With r2SCAN with HSE06 band edges, we obtain for Ta replacing Si in 4H-silicon carbide (Wyckoff position 2a (0, 0, 0)) (remark: further charges may be stable) a trap level Et − Ev (+/0) of 2.35 eV and a trap depth Ec − Et (+/0) of 0.80 eV.

With HSE, we obtain for Na replacing In in indium gallium zinc oxide (R3m, no. 160) (remark: further charges may be stable) a trap level Et − Ev (0/−) of 0.71 eV, a trap depth Ec − Et (0/−) of 2.33 eV, a trap level Et − Ev (−/2−) of 0.92 eV and a trap depth Ec − Et (−/2−) of 2.12 eV.